First-principles data

B2 Ta1 (P6/mmm), Re diffusion by exchange with a vacancy, on the Ta sublattice, in a pair with one Ta vacancy | r2SCAN (remark: this method missed its lab check; the ideal crystal is unstable in this method) | extrinsic diffusion activation energy (fixed vacancy concentration) 4.91 eV